compound & functional & remark & energy of dimerization per dimer, negative for a bound dimer [eV] \\
\hline
gaseous AlH2F & ωB97M-V//r2SCAN+rVV10 & only r2SCAN+rVV10 has a lab check's verdict & -1.95 \\
gaseous InH3 & RPBE//r2SCAN+rVV10 & only r2SCAN+rVV10 has a lab check's verdict & -0.81 \\
gaseous GaH2F & HSE06-D3(BJ)//r2SCAN+rVV10 & only r2SCAN+rVV10 has a lab check's verdict & -1.66 \\